DFT results

LAK on r2SCAN geometries gives an O atom (bonded to 3 In and 1 Ga at 1.89 to 2.26 Å) in amorphous InGaZnO4 of low density (5.24 g/cm³) (defect-free, quenched sample 6) (remark: such values missed their lab check; a learned potential made the glass) an electric quadrupole coupling constant C_Q of the O-17 nucleus of -2.31 MHz.